We ran DFT (r2SCAN) on the (11-20) surface of MgSiO3 ilmenite (thickness t = 7.1 Å) (remark: doubtful: it includes the strain energy of another functional's geometry) and found that its specific surface energy is 1.56 J/m2.

We ran PET-OMAD-S (machine-learned potential) on the (11-20) surface of RhRu (space group R-3m) (thickness t = 8.0 Å) and found that its specific surface energy is 2.87 J/m2.

We ran PET-OMat-S (machine-learned potential) on the (010) surface of ordered Ta0.25Nb0.75As0.25P0.75 (space group Cm) (thickness t = 6.7 Å) and found that its specific surface energy is 2.41 J/m2.

When the (010) surface of Ru2WZr3Si3 (space group Amm2) (thickness t = 5.9 Å) is calculated with DFT (r2SCAN) (remark: doubtful: it includes the strain energy of another functional's geometry), the specific surface energy is 2.62 J/m2.

When the (11-20) surface of MgCdZnO3 (space group P3m1) (5.0 Å film) is calculated with MACE-MPA-0+D3(BJ) (machine-learned potential), the specific surface energy is 1.20 J/m2.

When the (11-20) surface of NbTiC2 (space group R-3m) (thickness t = 9.3 Å) is calculated with DFT (r2SCAN), the specific surface energy is 3.58 J/m2.

We ran DFT-PBE on the (100) surface of TiO2(B) (space group C2/m) (thickness t = 5.9 Å) and found that its specific surface energy is 0.37 J/m2. In the lab, TiO2 (rutile, P42/mnm) shows a mean surface energy of 2.2 J/m² (surface enthalpy).

We ran DFT-PBEsol on the (010) surface of RuYMg (space group Cmcm) (thickness t = 4.5 Å) and found that its specific surface energy is 1.44 J/m2.

We ran DFT (LDA) on the (100) surface of ordered Sc0.4In0.2Al0.4N (space group C2/m) (thickness t = 13.2 Å) (remark: doubtful: it includes the strain energy of another functional's geometry) and found that its specific surface energy is 3.08 J/m2.

When the (0001) surface of SnO2 (space group P3121) (thickness t = 6.3 Å) is calculated with DFT (r2SCAN) (remark: doubtful: it includes the strain energy of another functional's geometry), the specific surface energy is 1.02 J/m2.

When the (11-20) surface of MoZrN2 (space group P-6m2) (thickness t = 7.5 Å) is calculated with DFT-PBE, the specific surface energy is 1.51 J/m2.

When the (010) surface of ordered Mg0.5Zn0.5O (space group C2/m) (thickness t = 7.5 Å) is calculated with rigid-ion Morse (force field), the specific surface energy is 1.98 J/m2.